4H-SiC, Fe replacing C (FeC), 4H polytype, quasi-cubic (k) C site, charge +2, 2 unpaired electrons, Fe relaxed off the site, no free-carrier scattering, 1e20 defects/cm³ by HSE06 (partly with r2SCAN force constants) + T-matrix and Boltzmann transport (remark: the same calculation in r2SCAN missed its lab check on dopants that give free carriers; the defect's scattering is probably a little low; leaves out scattering by the defect's spin or reorientation; may not be converged in the phonon mesh; from a small supercell, whose images affect the defect strongly) => phonon thermal conductivity normal to the c-axis at 300 K 170 W/(m K), κph(300 K) along c 153 W/(m K)
wurtzite AlN, Hf replacing Al (HfAl), charge +1, no free-carrier scattering, averaged over directions by r2SCAN + T-matrix and Boltzmann transport (remark: this method missed its lab check on dopants that give free carriers; the defect's scattering is probably a little low) => κ_lat(300 K) at a defect concentration of 1×10¹⁷ cm⁻³ 341 W/(m K), phononic thermal conductivity at 300 K with 1 × 10¹⁸ defects per cubic centimeter 318 W/(m K), lattice thermal conductivity κl (300 K, 1e19 defects/cm³) 242 W/(m K), phonon thermal conductivity at 300 K and a defect density of 1 × 10²⁰ cm⁻³ 114 W/(m K), lattice thermal conductivity κL (300 K, 1e21 defects/cm³) 29.7 W/(m K)